r2SCAN+rVV10 predicts that the band of the bend of CH bonded to two C and Ru (the 8th highest in wavenumber of 8 such; 2 modes per cell) at the reacting site after the step Ru(chd)(CO)3 → Ru(chd)(CO)2* + CO (chd = 1,3-cyclohexadiene) on α-cristobalite SiO2(101) with 4.9 single silanols per nm² (1.6 nm² cell) (remark: such values missed their lab check in r2SCAN+rVV10; the product may have lower forms) has a min. harmonic freq. in the band of 841 1/cm and a highest harmonic frequency in the band of 855 1/cm. r2SCAN+rVV10//rev-vdW-DF2 gives the reaction Ir(C2H4)2(Cp)* → Ir(C2H4)2* + (Cp)* on Ir(111) precovered with 5.6 CO per nm² (1.61 nm² cell) (remark: the same calculation in rev-vdW-DF2 missed its lab check on clean surfaces' barriers; DFT didn't follow the whole path) an energy barrier for the surface reaction from the adsorbed initial state of 0.58 eV. RPBE//rev-vdW-DF2 gives the surface reaction RhCl(PF3)2_ads → Rh(PF3)2_ads + Cl_ads on Rh(211) with 4.5 × 10¹⁴ cm⁻² of preadsorbed Si (A = 1.78 nm²) (remark: a bond is so stretched that an adsorbate may be little more than its pieces; it may split as it lands; the barrier may be far too high, as the path may not begin at the reactant's lowest pose; the barrier may be far too high, as the top wasn't joined to the reactant; no saddle, as the path falls straight to the products) a barrier along the proposed path, relative to the adsorbed reactant of 0.34 eV. rev-vdW-DF2//r2SCAN+rVV10 predicts that the reaction O-H* + GaCl3 → O-GaCl2* + HCl (first ligand exchange) on hydroxylated bixbyite In2O3(111), with 3.4 bridging OH per nm² (1.78 nm² cell) (remark: not checked against measurements; other bonds change too) has a reaction energy ΔE, separated reactants → separated products of -0.89 eV, an energy of reaction from isolated reactants to adsorbed products, before any product desorbs of -1.05 eV and an energy needed to release the adsorbed product into the gas phase of 0.16 eV.